Q: What does r²SCAN+rVV10 give for NbCo<sub>5</sub> (F-43m, #216) (at 6 GPa)?
A: The average DOS within approximately ±0.2 eV of the Fermi level is 1.154 states/eV per atom, the spin polarization ratio near the Fermi energy is -59.54 % and the largest atomic spin magnetic moment is 1.738 μB.

Q: What does PBEsol give for Ti<sub>3</sub>Ge (Cmcm, #63)?
A: The average DOS within approximately ±0.2 eV of the Fermi level is 0.928 states/eV per atom, the isotropic shear modulus μ (Hill approximation) is 61.30 GPa, the isotropic Young's modulus in the Voigt–Reuss–Hill (VRH) scheme is 159.5 GPa, the Poisson's ratio (Voigt–Reuss–Hill average) is 0.301, the v<sub>L</sub> (polycrystal) is 6.106 km/s and the polycrystalline transverse sound velocity is 3.257 km/s.

Task: estimate the r2SCAN result for MgFe<sub>2</sub>SiP (I4mm, #107) (on the lattice of CdFe2SiP).
Answer: average DOS within approximately ±0.2 eV of the Fermi level 0.695 states/eV per atom

Q: What does PBEsol give for LaPd<sub>2</sub>Ga (R-3m, #166) (on the lattice of LaNi2Ga)?
A: The average DOS within approximately ±0.2 eV of the Fermi level is 0.559 states/eV per atom and the mean magnitude of the group velocity on the Fermi surface is 5.049 10⁵ m/s.

Q: What does HSE06 give for ZrTiPd2Cu2In2 (P-4m2)?
A: The average DOS within approximately ±0.2 eV of the Fermi level is 0.322 states/eV per atom, the isotropic shear modulus μ (Hill approximation) is 47.43 GPa, the isotropic Young's modulus in the Voigt–Reuss–Hill (VRH) scheme is 127.8 GPa, the c<sub>11</sub> is 228.8 GPa, the c<sub>12</sub> is 62.91 GPa and the c<sub>13</sub> is 124.6 GPa.

Task: estimate the LDA result for MoIr5 (Cmmm) (on the lattice of CrIr5).
Answer: average DOS within approximately ±0.2 eV of the Fermi level 0.712 states/eV per atom

Q: What does LDA give for WIr<sub>4</sub>Al<sub>5</sub> (P4/mmm, #123)?
A: The average DOS within approximately ±0.2 eV of the Fermi level is 0.439 states/eV per atom.

Q: What does r2SCAN give for Cr<sub>5</sub>W (C2/m, #12)?
A: The average DOS within approximately ±0.2 eV of the Fermi level is 0.594 states/eV per atom.